Computed values

alpha-Al$_{2}$O$_{3}$, interstitial C (C$_\text{i}$), net spin 1 μB at charge -1 and 0 μB at charge -2
functional: HISS
configuration coordinate displacement ΔQ for the -1/-2 transition: 3.19 amu^½ Å
largest single-atom relaxation between charge states -1 and -2: 0.41 Å

monoclinic ZrO$_{2}$ (P2$_{1}$/c), C on the O site (C$_\text{O}$), charge -2, at a 4-fold site of O, C1 symmetry
functional: PBEsol at r2SCAN's lattice
⟨d(C–Zr)⟩ over 4 Zr neighbors of the defect C: 2.138 Å

polar orthorhombic (Pca21) ZrO2 with Ti on 12.5% of the cation sites, (111) film at 0% biaxial strain, one quasi-random Zr28Ti4O64 cell
functional: r2SCAN+rVV10
average Z*$_{Born}$(Ti): 5.35 e
average Z*$_{Born}$(Zr): 5.42 e
average Z*$_{Born}$(O): -2.70 e

amorphous SiO2 with 4.1 OH per nm², reaction [C4H9O3P]H* + HfCl4 → [C4H9O3P]HfCl3* + HCl at a full inhibitor layer of butylphosphonic acid (bound by BuPO3H2 + OH* → PC4H10O3* + H2O; 3.4 per nm²), less one molecule per cell,, 1.45 nm² cell, gas at 10 Pa
functional: transition-state theory on rev-vdW-DF2//r2SCAN+rVV10
remark: not checked against measurements; from a constrained structure, not a true saddle; one patch of a glass that a learned potential made; the constraint may raise the top; the products lie above the transition state; the separated products may be too high; the slab has a lower form; with estimated vibrations
log10 of the net turnover frequency in s⁻¹ at 150 °C, neglecting competing reactions: 3.5
log10 of the net turnover frequency in s⁻¹ at 250 °C, neglecting competing reactions: 4.1
log10 of the net turnover frequency in s⁻¹ at 350 °C, neglecting competing reactions: 4.1